First-principles data

Compound; Space group; Case; Theory; Remark; Spin polarization near E_F [%]
tetragonal SrCo2Ga2(1 0 0) slab; I4/mmm, no. 139; 4.1-Å-thick slab; DFT-PBEsol; doubtful; -46.55